{"compound": "AgSc4Zr", "space_group": "P4/mmm", "method": "PBEsol", "elastic constant C33 [GPa]": 97.20, "elastic constant C44 [GPa]": 49.40, "Drude plasma energy (mean over directions) [eV]": 2.978, "Drude plasma energy (in the basal plane) [eV]": 3.274, "Drude plasma energy (along c) [eV]": 2.271, "resistivity times mean free path, ρλ (mean over directions) [10⁻¹⁶ Ω m²]": 14.20}
{"compound": "Ta2WMoSe8", "space_group": "P3m1", "method": "rVV10", "elastic constant C33 [GPa]": 57.44, "elastic constant C44 [GPa]": 9.81, "Poisson's ratio (Hill average)": 0.273}
{"compound": "Ta2NbW5", "space_group": "P-4m2", "method": "PBEsol", "elastic constant C33 [GPa]": 451.8, "elastic constant C44 [GPa]": 104.5, "Poisson's ratio (Hill average)": 0.319, "longitudinal speed of sound in a polycrystal [km/s]": 4.941, "transverse speed of sound in a polycrystal [km/s]": 2.547, "elastic Debye temperature [K]": 335.2}
{"compound": "tetragonal CrHf4", "space_group": "I4/m, tetragonal", "method": "PBEsol", "elastic constant C33 [GPa]": 215.3, "elastic constant C44 [GPa]": 40.30, "Poisson's ratio (Hill average)": 0.352, "longitudinal speed of sound in a polycrystal [km/s]": 3.551, "transverse speed of sound in a polycrystal [km/s]": 1.696, "elastic Debye temperature [K]": 211.8}
{"compound": "trigonal ordered CdS0.25Se0.25Te0.5", "space_group": "P3m1, trigonal", "method": "PBEsol+D3(BJ)", "elastic constant C33 [GPa]": 83.97, "elastic constant C44 [GPa]": 10.38, "Poisson's ratio (Hill average)": 0.403, "longitudinal speed of sound in a polycrystal [km/s]": 3.517, "transverse speed of sound in a polycrystal [km/s]": 1.421, "elastic Debye temperature [K]": 156.2}
{"compound": "BaPdSnSi2", "space_group": "I4mm", "method": "PBEsol", "elastic constant C33 [GPa]": 127.0, "elastic constant C44 [GPa]": 46.51, "Poisson's ratio (Hill average)": 0.282, "longitudinal speed of sound in a polycrystal [km/s]": 4.607, "transverse speed of sound in a polycrystal [km/s]": 2.538, "elastic Debye temperature [K]": 301.6}
{"compound": "hexagonal CoNi2Si3Zr3", "space_group": "P-62m, hexagonal", "method": "PBEsol", "elastic constant C33 [GPa]": 253.9, "elastic constant C44 [GPa]": 117.7, "Poisson's ratio (Hill average)": 0.291, "longitudinal speed of sound in a polycrystal [km/s]": 6.578, "transverse speed of sound in a polycrystal [km/s]": 3.571, "elastic Debye temperature [K]": 487.2}
{"compound": "Zr4In3", "space_group": "P6/mmm", "method": "PBEsol", "elastic constant C33 [GPa]": 217.9, "elastic constant C44 [GPa]": 68.15, "Poisson's ratio (Hill average)": 0.217, "longitudinal speed of sound in a polycrystal [km/s]": 5.162, "transverse speed of sound in a polycrystal [km/s]": 3.103, "elastic Debye temperature [K]": 367.4}
{"compound": "NaAg2ScCl6", "space_group": "R3", "method": "PBEsol", "elastic constant C33 [GPa]": 41.91, "elastic constant C44 [GPa]": 9.01, "Poisson's ratio (Hill average)": 0.390, "longitudinal speed of sound in a polycrystal [km/s]": 3.561, "transverse speed of sound in a polycrystal [km/s]": 1.515, "elastic Debye temperature [K]": 178.8}
{"compound": "trigonal Ca2I6Mn", "space_group": "P-31m, trigonal", "method": "LDA", "elastic constant C33 [GPa]": 28.11, "elastic constant C44 [GPa]": 7.41, "Poisson's ratio (Hill average)": 0.280}
{"compound": "hexagonal MoNiSn", "space_group": "P6_3/mmc, hexagonal", "method": "PBEsol", "elastic constant C33 [GPa]": 327.3, "elastic constant C44 [GPa]": 75.70, "Drude plasma energy (mean over directions) [eV]": 3.913, "Drude plasma energy (in the basal plane) [eV]": 3.925, "Drude plasma energy (along c) [eV]": 3.889, "resistivity times mean free path, ρλ (mean over directions) [10⁻¹⁶ Ω m²]": 9.546}
{"compound": "trigonal InLaSrZn3", "space_group": "P3m1, trigonal", "method": "r2SCAN", "elastic constant C33 [GPa]": 56.49, "elastic constant C44 [GPa]": 19.33, "Poisson's ratio (Hill average)": 0.266, "longitudinal speed of sound in a polycrystal [km/s]": 3.673, "transverse speed of sound in a polycrystal [km/s]": 2.073, "elastic Debye temperature [K]": 232.9}
{"compound": "YTaO4", "space_group": "I41/amd", "method": "PBEsol", "elastic constant C33 [GPa]": 264.4, "elastic constant C44 [GPa]": 29.36, "Poisson's ratio (Hill average)": 0.359, "longitudinal speed of sound in a polycrystal [km/s]": 5.508, "transverse speed of sound in a polycrystal [km/s]": 2.581, "elastic Debye temperature [K]": 355.1}
{"compound": "hexagonal AsC2Lu4Sn", "space_group": "P-6m2, hexagonal", "method": "r2SCAN", "elastic constant C33 [GPa]": 211.2, "elastic constant C44 [GPa]": 67.35, "Poisson's ratio (Hill average)": 0.223, "longitudinal speed of sound in a polycrystal [km/s]": 4.332, "transverse speed of sound in a polycrystal [km/s]": 2.587, "elastic Debye temperature [K]": 316.5}
{"compound": "tetragonal CaLa2NSn", "space_group": "P4/mmm, tetragonal", "method": "HSE06", "elastic constant C33 [GPa]": 114.6, "elastic constant C44 [GPa]": 54.95, "Poisson's ratio (Hill average)": 0.218, "longitudinal speed of sound in a polycrystal [km/s]": 4.834, "transverse speed of sound in a polycrystal [km/s]": 2.902, "elastic Debye temperature [K]": 324.4}
{"compound": "tetragonal Ba2F6Mg", "space_group": "I4/mmm, tetragonal", "method": "PBEsol+D3", "elastic constant C33 [GPa]": 90.45, "elastic constant C44 [GPa]": 41.14, "Poisson's ratio (Hill average)": 0.264, "longitudinal speed of sound in a polycrystal [km/s]": 4.822, "transverse speed of sound in a polycrystal [km/s]": 2.731, "elastic Debye temperature [K]": 370.9}